DFT results

cesium zirconium bromide CsZrBr3 (P63/mmc), (10-10)-oriented surface, t_film = 13.8 Å by WC → work function 2.47 eV
gallium aluminum oxide GaAlO3 (R3), substitutional chlorine impurity at the oxygen site (site 2 of 2), 1 out of 24 by DFT (PBEsol) → substitution energy 5.52 eV